DFT results

With r2SCAN meta-GGA, we obtain for BaSrRh2In4 (space group Amm2) an ε1 at 633 nm of -1.6 and an imaginary part of the dielectric constant at a wavelength of 633 nm of 13.
Calculations on Au1 Pd5 Sn3 (space group P63/mcm, hexagonal) with r2SCAN meta-GGA yield an ε1 at 633 nm of -5.2 and an imaginary part of the dielectric constant at a wavelength of 633 nm of 14.
With r2SCAN meta-GGA, we obtain for Mn5 Si1 (space group P4/mmm, tetragonal) an ε1 at 633 nm of 4.0 and an imaginary part of the dielectric constant at a wavelength of 633 nm of 18.
Calculations on Ba1 Cu2 Li2 P2 (space group R-3m, rhombohedral) with r2SCAN meta-GGA yield an ε1 at 633 nm of 8.9 and an imaginary part of the dielectric constant at a wavelength of 633 nm of 7.3.
With r2SCAN meta-GGA, we obtain for Ge2 Li1 Sm1 (space group Pnma, orthorhombic) an ε1 at 633 nm of 11 and an imaginary part of the dielectric constant at a wavelength of 633 nm of 16.
With r2SCAN meta-GGA, we obtain for Ca2 Ge1 Rh4 Sn3 (space group P-4m2, tetragonal) an ε1 at 633 nm of -7.7 and an imaginary part of the dielectric constant at a wavelength of 633 nm of 11.
With r2SCAN meta-GGA, we obtain for Hf1 Pd1 Pt1 Zn1 (space group I-4m2, tetragonal) an ε1 at 633 nm of 4.0 and an imaginary part of the dielectric constant at a wavelength of 633 nm of 22.
With r2SCAN meta-GGA, we obtain for Ni5Pt (space group Cmmm) an ε1 at 633 nm of -15 and an imaginary part of the dielectric constant at a wavelength of 633 nm of 23.
Calculations on Ca6 Pd5 Sn1 (space group Immm, orthorhombic) with r2SCAN meta-GGA yield an ε1 at 633 nm of -11 and an imaginary part of the dielectric constant at a wavelength of 633 nm of 8.6.
With r2SCAN meta-GGA, we obtain for Cu7 La2 Rh3 (space group P2/m, monoclinic) an ε1 at 633 nm of -6.6 and an imaginary part of the dielectric constant at a wavelength of 633 nm of 25.
Calculations on CuNi4S8 (space group F-43m) with r2SCAN meta-GGA yield an ε1 at 633 nm of 0.41 and an imaginary part of the dielectric constant at a wavelength of 633 nm of 17.
With r2SCAN meta-GGA, we obtain for YNi3Si2 (space group P63/mmc) an ε1 at 633 nm of -2.5 and an imaginary part of the dielectric constant at a wavelength of 633 nm of 11.